We ran r2SCAN ΔSCF on r2SCAN+rVV10 geometries on a surface Ru atom (bonded to 9 Ru, and to O of the adsorbate; level with the adsorbate-free surface's top heavy atom) beside intact adsorbed tBuOH on bare Ru(0001) (coverage 0.99 per nm²) (remark: its lab check passed, but had no case like this) and found that its core-level Ru 3d5/2 binding energy (from the Fermi level, calibrated to one measured line) is 279.81 eV, its core-level Ru 3d5/2 binding-energy shift (relative to the substrate's own line) is -0.18 eV, its initial-state part of the Ru 3d5/2 shift (relative to the substrate's own line) is -0.13 eV and its final-state (screening) part of the Ru 3d5/2 shift (relative to the substrate's own line) is -0.05 eV.